## KNaNbOF₅ (Pna2₁)
r²SCAN results
electronic permittivity by r2SCAN: 2.12